Ac₃O₄I [P4/mmm, no. 123], evaluated at temperature T = 600 K / r2SCAN / median vg (heat carriers, highest-κ direction): 1.6 km/s / median lifetime of heat-carrying phonons along the direction of highest thermal conductivity: 3.0 ps